Within HSE06@PBE, a two-dimensional (2D) nanosheet of monoclinic SbAsO₄ (space group P2₁/m, monoclinic) (2L) is found to have a calculated direct band gap of 4.813 eV.

Within PBEsol, MnP-type tungsten monophosphide(0 0 1) surface (space group Pnma, orthorhombic) (6.2 Å thick film) is found to have a surface formation energy of 2.49 J/m².

Within rev-vdW-DF2, rhombohedral ordered CdS₀.₅Se₀.₅(11-20) surface (space group R3m, rhombohedral) (6.3 Å thick film) is found to have an EA of 4.27 eV.

The (100) surface of Co2NiSi6 (space group I4/mmm) (3.8 Å film) was studied in PBE, where its electron work function equals 4.78 eV.

Within PBE+D3(BJ), a sheet of BiSb5Te9 (space group Cm) (1 layer) is found to have an EA of 4.19 eV.

Within PET-OMat-S (machine-learned potential), a substitutional Rh impurity at the Ir site in rutile iridium(IV) oxide (1/8 substitution) is found to have an energy of substitution of -0.33 eV.

CrB-type niobium monoboride was studied in vdW-DF-C09, where its DOS within ~0.2 eV of EF equals 0.235 states/eV per atom and its Fermi velocity averaged over the Fermi surface equals 5.997 10⁵ m/s.

Within r²SCAN, rhombohedral ordered In₀.₂Ga₀.₈As(11-20) surface (space group R3m, rhombohedral) (6.1 Å thick film) is found to have an EA of 4.71 eV.

Within PBE+D3(BJ), orthorhombic WSeTe (space group Pnma, orthorhombic) is found to have a calculated direct band gap of 0.906 eV.

Within PBEsol0, hexagonal ordered W₀.₅Mo₀.₅Te₂ (space group P-6m2, hexagonal) is found to have a calculated largest energy gap near the Fermi level of 1.864 eV and a calculated energy gap between occupied and unoccupied states of 1.864 eV.

Within PBE+D3(BJ), a two-dimensional (2D) nanosheet of monoclinic ordered WS₀.₅Se₁.₅ (space group P2/m, monoclinic) (1-layer-thick film) is found to have an average nearest-neighbor distance ⟨dNN⟩ of 2.473 Å, a thickness d from the bottommost to the topmost atom of 3.425 Å, an a-axis lattice constant of 3.254 Å and a unit-cell edge length b of 5.631 Å.

Within PBEsol, cubic SmAgCu₄ (space group F-43m, cubic) (remark: not the ground state; doubtful) is found to have a DOS within ~0.4 eV of EF of 1.443 states/eV per atom and a spin polarisation near the Fermi level of 66.82 %.

A two-dimensional (2D) nanosheet of alpha-tin(II) oxide (3L) was studied in LDA, where its EA equals 4.09 eV. In the lab, SnO (P4/nmm) shows an electron affinity of 3.8 eV (printed film about 4 nm thick, UPS).

The (111) surface of Zr (space group Fm-3m) (7.7 Å film) was studied in PBEsol, where its average nearest-neighbor distance ⟨dNN⟩ equals 3.066 Å, its slab thickness between the outermost nuclei equals 4.931 Å and its minimum nearest-neighbour distance equals 3.066 Å.

Within MACE-MPA-0 (machine-learned potential), tetragonal Fe₆CoPdNi₂ (space group P4mm, tetragonal) (remark: doubtful: it relaxed to a cell whose proportions differ from the given one's by over 8%) is found to have a Hill shear modulus of 61.76 GPa, an E_Hill of 166.2 GPa, a stiffness matrix element C11 of 223.2 GPa, a stiffness matrix element C12 of 139.1 GPa, a stiffness matrix element C13 of 171.6 GPa and a stiffness matrix element C33 of 210.3 GPa.

rhombohedral yttrium monochloride (YCl) (space group R-3m, rhombohedral) was studied in PBE+D3(BJ), where its formation enthalpy equals -1.56 eV/atom.

monoclinic BaNCSCl(0 1 0) surface (space group P2₁/m, monoclinic) (4.6 Å thick film) was studied in PBE0@PBE, where its calculated direct band gap equals 6.094 eV.

fluorite-type iron disilicide(1 1 1) surface (6.2 Å thick film) was studied in PBE, where its average nearest-neighbor distance ⟨dNN⟩ equals 2.287 Å, its slab thickness between the outermost nuclei equals 4.344 Å and its minimum nearest-neighbour distance equals 2.280 Å.

The (110) surface of Heusler Ru2TiSn (space group Fm-3m) (8.8 Å film) was studied in LDA (remark: doubtful), where its DOS within ~0.2 eV of EF equals 0.590 states/eV per atom.

A two-dimensional (2D) nanosheet of rhombohedral diantimony triselenide (space group R-3m, rhombohedral) (2L) was studied in SevenNet-l3i5+D3(BJ) (machine-learned potential), where its cleavage energy Ecl equals 0.45 J/m².

Within r²SCAN, TaWO4 (space group Cmmm) is found to have a DOS within ~0.4 eV of EF of 0.414 states/eV per atom.

Within r2SCAN+rVV10, a two-dimensional (2D) nanosheet of trigonal vanadium(IV) selenide (VSe₂) (space group P-3m1, trigonal) (5L) is found to have a calculated energy gap of 0.00 eV.

monoclinic Sb₄SSeTe₄ (space group Pm, monoclinic) was studied in PET-OMat-S+D3(BJ) (machine-learned potential) (remark: without LO-TO splitting), where its highest phonon wavenumber at q = 0 (without LO–TO splitting) equals 205 1/cm.

Within EAM (force field), rhombohedral CoCu (space group R-3m, rhombohedral) is found to have a mean atomic volume of 11.4 A^3/atom.